At the r2SCAN+U level, Co5AlO8 (space group R-3m, no. 166) (temperature: 300 K) shows a lattice contribution to the thermal conductivity along a within one grain of size 100 nm of 22 W/(m K), a grain-interior phonon thermal conductivity parallel to b at 100 nm grain size of 22 W/(m K) and an intragrain lattice thermal conductivity along c for a grain size of 100 nm of 21 W/(m K). According to r2SCAN+rVV10, chalcopyrite ZnGeSb2 (temperature: 300 K) has a force from third-order IFCs as % of that from second-order IFCs at classical thermal displacements of 18, a Γ_4ph as a percentage of Γ_total for heat-carrying phonons of 14 and a percent of lattice heat conduction due to interband phonon tunneling of 1. At the r2SCAN + spin-orbit coupling level, electrons in CaAgAs (space group P-62m) (remark: The undoped crystal's own electrons and holes change the coefficient by 10 μV/K or more up to 10¹⁸ per cm³ at 300 K, up to 10¹⁹ at 600 K and up to 10¹⁹ at 900 K, and the second set's often at heavier doping and lower temperature too. Those values, of which some even have their sign reversed, hang on the gap, and on giving electrons and holes the same relaxation time. r2SCAN usually makes a gap too narrow. HSE06 gives these bands a gap of 0.07 eV) shows a S (600 K, doping 1e+18 cm⁻³) of 21 μV K⁻¹, a S (600 K, doping 1e+19 cm⁻³) of -64 μV K⁻¹ and a S (600 K, doping 1e+20 cm⁻³) of -56 μV K⁻¹. According to r2SCAN + spin-orbit coupling, MgIn2Te4 (space group I-4) has an intrinsic σ/τ at 900 K of 0.00067 ×10¹⁸ per Ω m s.